crystal & space group & case & functional & remark & result \\
\hline
tetragonal Nb$_{3}$Si & - & single barium impurity atom & r2SCAN & it replaces Nb & solution energy E$_{sol}$ at solute saturation 4.88 eV; volume difference relative to the pure host 12.1 Å³ per solute atom \\
beta-TeO$_{3}$ & - & sulfur incorporated on the oxygen sublattice (SO) & HSE06 & - & (+3/+4) transition level above the valence band 0.36 eV; (+3/+4) transition level below the conduction band 2.57 eV; (+2/+3) triple donor level above the valence band 1.34 eV; (+2/+3) triple donor level below the conduction band 1.59 eV \\
Ag2Ti4O9 & C2/m & Ti vacancy, site 4i at 0.3 0 0.61 & r2SCAN with HSE06 band edges & further charges may be stable & (-4/-3) transition level above the valence band 1.42 eV; (-4/-3) transition level below the conduction band 1.75 eV \\
Sc$_{4}$GeTe$_{4}$(101) slab & C2/m, monoclinic & top layer ScTe$_{2}$ (out of Sc$_{4}$GeTe$_{4}$), then Sc$_{3}$GeTe$_{2}$ (out of Sc$_{4}$GeTe$_{4}$) and Sc$_{4}$GeTe$_{4}$ & r2SCAN+rVV10 & - & surface energy γ 0.67 J/m² \\
Ag2ZnSnS4 & I-42m & (101) surface, ending in Ag over S, from the bulk band edges & HSE06 & - & electron affinity χ 5.17 eV \\
alpha-Al$_{2}$O$_{3}$ & R-3c, rhombohedral & zinc–lanthanum complex (ZnAl–LaAl) & PBE0 & La_Al–Zn_Al(+3) may not be converged; the host may rearrange around La_Al–Zn_Al(+3) & binding energy ((La$_{Al}$-Zn$_{Al}$)$^{+3}$ formed from La$_{Al}^{+2}$ + Zn$_{Al}^{+1}$, positive if bound) 0.22 eV \\
BaAg$_{2}$O$_{2}$ & I4$_{1}$/amd, tetragonal & silver on the barium site (AgBa) & r2SCAN with HSE06 band edges & further charges may be stable & ZPL position for hole capture by a center of charge -3 2.80 eV; E$_{rel}$ (h⁺ capture at q = -3) 0.58 eV; mean phonon energy E$_{ph}$ for capture of a hole by the -3 charge state 29 meV; lower limit on the Huang–Rhys factor for hole capture by a center of charge -3 20.4; classical activation energy for non-radiative capture of a hole by the defect with charge -3 2.12 eV; photoluminescence peak energy for radiative recombination of a valence-band hole with the defect in charge state -3 2.22 eV \\
sphalerite-type CdSe & - & vacancy-mediated cadmium self-diffusion, ion charge: 2, path: the easiest & r2SCAN+rVV10 on a learned potential's paths & - & barrier height for migration 0.86 eV \\